Relaxed structures from a DFT study of the reaction Ru(EtCp)(dmpd)* → Ru(CH3C(CH2)CHC(CH2)CH2)(EtCp)* + H* on Ru(10-15) precovered with 5.9 O per nm²

They can include metastable forms and reference structures, such as a clean host or a free molecule. Learned potentials proposed many of the starting structures, and made any amorphous part.

A slab (O10Ru100), relaxed in rev-vdW-DF2 with the first 50 atoms held:
110
Lattice="14.2115 0 0 -6.4626 11.9131 0 0 0 25" pbc="T T F"
Ru 7.378 0.919 6
Ru 6.086 3.301 6
Ru 4.793 5.684 6
Ru 3.501 8.067 6
Ru 2.208 10.449 6
Ru 0.273 0.148 6.134
Ru -1.02 2.53 6.134
Ru -2.312 4.913 6.134
Ru -3.605 7.296 6.134
Ru -4.897 9.678 6.134
Ru 4.793 1.058 6.803
Ru 3.501 3.441 6.803
Ru 2.208 5.824 6.803
Ru 0.916 8.206 6.803
Ru -0.377 10.589 6.803
Ru 11.899 0.287 6.937
Ru 10.607 2.67 6.937
Ru 9.314 5.053 6.937
Ru 8.022 7.435 6.937
Ru 6.729 9.818 6.937
Ru 2.208 1.198 7.607
Ru 0.916 3.581 7.607
Ru -0.377 5.963 7.607
Ru -1.669 8.346 7.607
Ru -2.962 10.729 7.607
Ru 9.314 0.427 7.741
Ru 8.022 2.81 7.741
Ru 6.729 5.192 7.741
Ru 5.437 7.575 7.741
Ru 4.144 9.957 7.741
Ru -0.377 1.338 8.411
Ru -1.669 3.72 8.411
Ru -2.962 6.103 8.411
Ru -4.254 8.485 8.411
Ru -5.547 10.868 8.411
Ru 6.729 0.567 8.544
Ru 5.437 2.949 8.544
Ru 4.144 5.332 8.544
Ru 2.852 7.714 8.544
Ru 1.559 10.097 8.544
Ru 11.25 1.477 9.214
Ru 9.957 3.86 9.214
Ru 8.665 6.242 9.214
Ru 7.372 8.625 9.214
Ru 6.08 11.008 9.214
Ru 4.144 0.706 9.348
Ru 2.852 3.089 9.348
Ru 1.559 5.471 9.348
Ru 0.267 7.854 9.348
Ru -1.026 10.237 9.348
Ru 8.663 1.609 10.008
Ru 7.373 4.007 10.012
Ru 6.076 6.374 10.009
Ru 4.796 8.773 10.026
Ru 3.495 11.155 10.021
Ru 1.567 0.835 10.112
Ru 0.266 3.244 10.132
Ru -1.006 5.607 10.143
Ru -2.335 7.987 10.099
Ru -3.61 10.379 10.135
Ru 6.103 1.75 10.796
Ru 4.762 4.124 10.791
Ru 3.492 6.515 10.789
Ru 2.172 8.905 10.806
Ru 0.872 11.284 10.786
Ru 11.869 3.364 10.903
Ru 10.581 5.734 10.933
Ru 9.29 8.131 10.934
Ru 7.981 10.494 10.927
Ru 13.171 0.99 10.954
Ru 3.473 1.893 11.618
Ru 2.17 4.266 11.639
Ru 0.923 6.634 11.628
Ru -0.36 9.057 11.643
Ru 10.647 1.16 11.7
Ru 8.013 5.894 11.724
Ru -1.672 11.439 11.666
Ru 9.27 3.492 11.828
Ru 6.702 8.226 11.808
Ru 5.402 10.678 11.813
Ru 0.968 2.002 12.289
Ru -4.333 11.54 12.346
Ru -0.374 4.418 12.385
Ru -1.726 6.738 12.371
Ru -3.112 9.213 12.413
Ru 6.762 3.673 12.491
Ru 5.423 6.064 12.484
Ru 2.884 10.752 12.475
Ru 7.972 1.315 12.564
Ru 4.205 8.466 12.616
Ru 11.236 4.62 13.13
Ru 9.91 6.886 13.092
Ru 8.708 9.354 13.099
O -1.491 8.473 13.248
Ru 7.44 11.785 13.182
Ru 5.468 1.367 13.287
Ru 12.585 2.078 13.258
Ru 0.35 11.056 13.296
Ru 4.159 3.827 13.359
Ru 2.844 6.152 13.354
Ru 1.643 8.495 13.375
O 8.363 3.014 13.593
O 5.835 7.693 13.589
O 4.468 10.25 13.586
O -1.377 3.907 14.034
O 13.004 0.772 14.582
O 4.629 2.326 14.584
O 0.717 9.8 14.561
O 3.273 4.816 14.681
O 1.917 7.193 14.696
